Computed values

Within r2SCAN+rVV10, Sb$_{2}$Se$_{5}$ (space group Ama2, no. 40) is found to have a bulk elastic modulus of 13 GPa.